DFT results

crystal  space group  method  result
Ba7Pt3  P63mc  r2SCAN  mean Bader charge (Ba) 0.82 e; mean Bader charge (Pt) -1.90 e
BaCu$_3$In$_3$  Pmmn, no. 59  r2SCAN  electrons per atom (filled shells, In 5p) 2.5; band centre from the Fermi level (filled shells, In 5p) -2.74 eV
Ta3CoAl2C  Fd-3m  r2SCAN  colour CIELAB (L*) 78; colour CIELAB (a*) 1; colour CIELAB (b*) 5; colour CIELAB (C*) 5
Zr$_2$PtGa$_8$  P4/mmm, no. 123  r2SCAN  formation energy -0.49 eV/atom